Simulation summary

[r2SCAN] In5AuSr2 (Cmcm, #63): ε′(633 nm) = -6.3, ε″(633 nm) = 24
[r2SCAN] Al9FeMg3Si5 (P-62m, #189): ε′(633 nm) = 17, ε″(633 nm) = 27